Computed values

| Compound | Case | Method | Remark | Result |
|---|---|---|---|---|
| amorphous In-Ga mixed oxide with a molar In-to-Ga ratio of 2:1 | O atom (bonded to 3 In and 1 Ga at 2.05 to 2.25 Å), pristine, quenched model 8 | LAK on r²SCAN geometries | such values missed their lab check; a learned potential made the glass | nuclear quadrupole coupling constant C_Q of ¹⁷O -3.09 MHz |
| amorphous In-Zn mixed oxide with a molar In-to-Zn ratio of 2:1 | O atom (bonded to 4 In at 2.07 to 2.40 Å), pristine, quenched model 5 | LAK on r²SCAN geometries | such values missed their lab check; a learned potential made the glass | nuclear quadrupole coupling constant C_Q of ¹⁷O -3.35 MHz |
| amorphous Ga-Zn mixed oxide with a molar Ga-to-Zn ratio of 5:1 | O atom (bonded to 3 Ga at 1.86 to 1.91 Å) (the higher in coupling of 2 such), pristine, quenched model 3 | r²SCAN with semicore states | such values missed their lab check; a learned potential made the glass | nuclear quadrupole coupling constant C_Q of ¹⁷O 6.35 MHz |
| In-Ga-Zn oxide (amorphous, 1:2:1 metal atomic ratio) | O atom (bonded to 2 In and 2 Ga; 3.54 Å from the defect) at an O vacancy holding two H (charge +2; as one H on metal and a hydroxyl; the missing O was bonded to 2 In, 1 Ga and 1 Zn; nearest metals Zn at 2.0 Å, In at 2.2 Å, In at 2.3 Å, Ga at 2.5 Å and In at 3.4 Å) | DFT (r2SCAN) | such values missed their lab check; a learned potential made the glass | nuclear quadrupole coupling constant C_Q of ¹⁷O 2.15 MHz; EFG asymmetry parameter η 0.86 |
| amorphous In-Zn mixed oxide with a molar In-to-Zn ratio of 1:5 | O atom (bonded to 2 In and 2 Zn; 2.99 Å from the defect) at interstitial H (charge +1; as a hydroxyl; nearest metals Zn at 2.3 Å, Zn at 2.4 Å, Zn at 2.5 Å, Zn at 2.6 Å and Zn at 3.1 Å) | HSE06 on r²SCAN geometries | such values missed their lab check; a learned potential made the glass; the sign means little, as η is near 1 | nuclear quadrupole coupling constant C_Q of ¹⁷O -2.48 MHz |
| amorphous In-Ga-Zn oxide (In:Ga:Zn = 1:1:4) | O atom (bonded to 3 Zn; to 1 In and 3 Zn without the defect; 2.67 Å from the defect) at interstitial H (charge -1; as a hydroxyl; nearest metals Zn at 2.5 Å, Zn at 2.5 Å, In at 2.7 Å, Zn at 2.7 Å and Zn at 2.8 Å) | DFT (r2SCAN) | such values missed their lab check; a learned potential made the glass; metals trap two of the electrons, and in HSE06 such forms are almost never as stable as charge +1; includes a lasting rearrangement of the glass | nuclear quadrupole coupling constant C_Q of ¹⁷O 3.14 MHz; EFG asymmetry parameter η 0.40 |
| In-Ga-Zn oxide (amorphous, 5:1:6 metal atomic ratio) | O atom (bonded to 1 In and 2 Zn; 3.95 Å from the defect) at an O vacancy holding two H (charge 0; as one H on metal and a hydroxyl; the missing O was bonded to 2 In and 1 Ga; nearest metals Ga at 1.9 Å, In at 2.3 Å, In at 2.5 Å, Zn at 3.2 Å and Zn at 3.8 Å) | LAK on r²SCAN geometries | such values missed their lab check; a learned potential made the glass; it may ionize in a larger cell; the sign means little, as η is near 1 | nuclear quadrupole coupling constant C_Q of ¹⁷O -3.72 MHz |
| amorphous In-Ga mixed oxide with a molar In-to-Ga ratio of 1:5 | O atom (bonded to 1 In and 2 Ga; to 1 In and 3 Ga without the defect; 2.88 Å from the defect) at interstitial H (charge +1; as a hydroxyl; nearest metals Ga at 2.5 Å, In at 2.6 Å, Ga at 2.6 Å, Ga at 2.7 Å and In at 2.8 Å) | HSE06 on r²SCAN geometries | such values missed their lab check; a learned potential made the glass | nuclear quadrupole coupling constant C_Q of ¹⁷O 3.66 MHz |
| amorphous Ga-Zn mixed oxide with a molar Ga-to-Zn ratio of 1:1 | O atom (bonded to 1 Ga and 2 Zn; 3.82 Å from the defect) at interstitial H (charge -1; as a hydroxyl; nearest metals Ga at 2.5 Å, Zn at 2.6 Å, Zn at 2.7 Å, Ga at 2.7 Å and Ga at 3.6 Å) | DFT (r2SCAN) | such values missed their lab check; a learned potential made the glass; metals trap two of the electrons; includes a lasting rearrangement of the glass; the sign means little, as η is near 1 | nuclear quadrupole coupling constant C_Q of ¹⁷O 3.75 MHz; EFG asymmetry parameter η 0.95 |
| amorphous In-Ga-Zn oxide (In:Ga:Zn = 2:3:1) | O atom (bonded to 2 Ga and 1 Zn at 1.87 to 2.00 Å), defect-free, quenched sample 8 | LAK on r²SCAN geometries | such values missed their lab check; a learned potential made the glass | nuclear quadrupole coupling constant C_Q of ¹⁷O 5.72 MHz |
| amorphous In-Ga mixed oxide with a molar In-to-Ga ratio of 1:2 | O atom (bonded to 1 In and 2 Ga at 1.85 to 2.14 Å), pristine, quenched model 3 | LAK on r²SCAN geometries | such values missed their lab check; a learned potential made the glass | nuclear quadrupole coupling constant C_Q of ¹⁷O 3.99 MHz |
| In-Ga-Zn oxide (amorphous, 3:2:1 metal atomic ratio) | O atom (neighbours Ga at 1.85 Å (which has 4 O), Zn at 1.95 Å (4 O), In at 2.23 Å (5 O); 2.53 Å from the defect) at interstitial H (charge -1; as H on metal; nearest metals In at 1.8 Å, Zn at 2.1 Å, Ga at 2.7 Å, Zn at 3.1 Å and Ga at 3.5 Å) | DFT (r2SCAN) | such values missed their lab check; a learned potential made the glass; usually not the lowest form at this charge | nuclear quadrupole coupling constant C_Q of ¹⁷O 5.64 MHz; EFG asymmetry parameter η 0.54 |
| amorphous In-Zn oxide (In:Zn = 5:1) | O atom (bonded to 3 In and 1 Zn; 3.97 Å from the defect) at an O vacancy holding one H (charge +1; as H on metal; the missing O was bonded to 4 In; nearest metals In at 2.0 Å, In at 2.3 Å, In at 2.5 Å, In at 2.9 Å and Zn at 3.4 Å) | LAK on r²SCAN geometries | such values missed their lab check; a learned potential made the glass | nuclear quadrupole coupling constant C_Q of ¹⁷O 1.75 MHz |
| In-Ga-Zn oxide (amorphous, 2:1:2 metal atomic ratio) | O atom (bonded to 2 In, 1 Ga and 1 Zn; 3.46 Å from the defect) at an O vacancy holding two H (charge 0; as two H on metals; the missing O was bonded to 3 In and 1 Zn; nearest metals In at 2.0 Å, Zn at 2.1 Å, In at 2.2 Å, In at 2.3 Å and Zn at 3.6 Å) | HSE06 on r²SCAN geometries | such values missed their lab check; a learned potential made the glass | nuclear quadrupole coupling constant C_Q of ¹⁷O -2.27 MHz |
| amorphous Ga-Zn mixed oxide with a molar Ga-to-Zn ratio of 1:2 | O atom (bonded to 4 Zn; 2.84 Å from the defect) at an O vacancy (charge +2; the missing O was bonded to 2 Ga and 2 Zn; nearest metals Zn at 2.1 Å, Ga at 2.5 Å, Ga at 2.6 Å, Ga at 2.6 Å and Zn at 2.7 Å) | LAK on r²SCAN geometries | such values missed their lab check; a learned potential made the glass | nuclear quadrupole coupling constant C_Q of ¹⁷O 2.47 MHz |
| Ga2O3 in the amorphous state | O atom (bonded to 3 Ga; 3.23 Å from the defect) at an O vacancy with one H 3.0 Å away (charge -1; as H on metal; the missing O was bonded to 3 Ga; the metals nearest to the vacant site are Ga at 1.0 Å, Ga at 1.8 Å, Ga at 2.5 Å, Ga at 3.0 Å and Ga at 3.2 Å) | DFT (r2SCAN) | such values missed their lab check; a learned potential made the glass; metals trap two of the electrons; includes a lasting rearrangement of the glass; the sign means little, as η is near 1 | nuclear quadrupole coupling constant C_Q of ¹⁷O 4.28 MHz; EFG asymmetry parameter η 0.90 |
| amorphous Ga-Zn oxide (Ga:Zn = 2:1) | O atom (bonded to 1 Ga and 2 Zn; to 2 Ga and 2 Zn without the defect; 2.51 Å from the defect) at an O vacancy with one H 3.0 Å away (charge -1; as H on metal; the missing O was bonded to 2 Ga and 2 Zn; the metals nearest to the vacant site are Ga at 1.1 Å, Ga at 1.7 Å, Zn at 2.5 Å, Ga at 3.2 Å and Zn at 3.4 Å) | HSE06 on r²SCAN geometries | such values missed their lab check; a learned potential made the glass; metals trap two of the electrons; includes a lasting rearrangement of the glass | nuclear quadrupole coupling constant C_Q of ¹⁷O 4.56 MHz |
| In-Ga-Zn oxide (amorphous, 1:3:6 metal atomic ratio) | O atom (bonded to 1 In, 1 Ga and 1 Zn; 3.90 Å from the defect) at interstitial H (charge +1; as a hydroxyl; nearest metals Zn at 2.2 Å, Zn at 2.4 Å, Ga at 2.4 Å, In at 2.7 Å and Zn at 2.8 Å) | LAK on r²SCAN geometries | such values missed their lab check; a learned potential made the glass | nuclear quadrupole coupling constant C_Q of ¹⁷O -4.12 MHz |
| In-Ga-Zn oxide (amorphous, 3:1:1 metal atomic ratio) | O atom (bonded to 4 In; 2.93 Å from the defect) at interstitial H (charge -1; as H on metal; nearest metals Zn at 1.9 Å, In at 1.9 Å, In at 2.1 Å, In at 3.1 Å and In at 3.2 Å) | DFT (r2SCAN) | such values missed their lab check; a learned potential made the glass; usually not the lowest form at this charge; includes a lasting rearrangement of the glass | nuclear quadrupole coupling constant C_Q of ¹⁷O 2.34 MHz; EFG asymmetry parameter η 0.53 |
| amorphous In-Ga mixed oxide with a molar In-to-Ga ratio of 1:1 | O atom (bonded to 2 In and 1 Ga at 1.81 to 2.17 Å) (the lower in coupling of 2 such), pristine, quenched model 7 | LAK on r²SCAN geometries | such values missed their lab check; a learned potential made the glass | nuclear quadrupole coupling constant C_Q of ¹⁷O 3.96 MHz |
| amorphous In-Ga mixed oxide with a molar In-to-Ga ratio of 3:1 | O atom (bonded to 4 In at 2.10 to 2.36 Å), pristine, quenched model 7 | r²SCAN with semicore states | such values missed their lab check; a learned potential made the glass | nuclear quadrupole coupling constant C_Q of ¹⁷O -2.73 MHz |
| amorphous InGaZnO4 (cooled at 3 K/ps) | O atom (bonded to 2 In and 1 Ga; 3.21 Å from the defect) at an O vacancy holding two H (charge +2; as one H on metal and a hydroxyl; the missing O was bonded to 2 In and 2 Zn; nearest metals In at 2.1 Å, In at 2.1 Å, Zn at 2.2 Å, Zn at 2.5 Å and Ga at 3.4 Å) | DFT (r2SCAN) | such values missed their lab check; a learned potential made the glass | nuclear quadrupole coupling constant C_Q of ¹⁷O 3.82 MHz; EFG asymmetry parameter η 0.14 |
| amorphous In-Zn mixed oxide with a molar In-to-Zn ratio of 1:2 | O atom (bonded to 1 In and 3 Zn; 3.19 Å from the defect) at an O vacancy holding two H (charge +2; as one H on metal and a hydroxyl; the missing O was bonded to 2 In and 2 Zn; nearest metals Zn at 1.9 Å, In at 2.4 Å, Zn at 2.7 Å, In at 2.7 Å and Zn at 3.1 Å) | HSE06 on r²SCAN geometries | such values missed their lab check; a learned potential made the glass | nuclear quadrupole coupling constant C_Q of ¹⁷O -3.09 MHz |
| In-Ga-Zn oxide (amorphous, 2:1:3 metal atomic ratio) | O atom (bonded to 1 In and 2 Zn; 3.00 Å from the defect) at an O vacancy (charge 0; the missing O was bonded to 2 In, 1 Ga and 1 Zn; nearest metals In at 1.7 Å, Zn at 1.9 Å, Ga at 2.1 Å, In at 2.7 Å and Zn at 3.7 Å) | HSE06 on r²SCAN geometries | such values missed their lab check; a learned potential made the glass | nuclear quadrupole coupling constant C_Q of ¹⁷O 4.57 MHz |